Ta2NbSi6 (No. 21) by MACE-MPA-0 (machine-learned potential) (remark: without LO-TO splitting) → highest optical phonon frequency at Γ 394 cm⁻¹
CsNaH2 (R-3m) by revTPSS → calculated E_g (direct) 2.807 eV
Fe3Co7 (No. 38), -2% biaxial strain in the (001) plane by SevenNet-0 (machine-learned potential) → atomic volume 10.7 Å³ per atom
LuNi4Sn (No. 216), -1% biaxial strain in the (001) plane by DFT-PBEsol → density ρ 10.81 g/cm3, mean NN distance 2.547 angstrom, minimum first-shell coordination distance d_min of Ni 2.403 angstrom, longest Ni bond length in the first coordination shell 2.441 angstrom, strain perpendicular to the (001) plane 1.197 %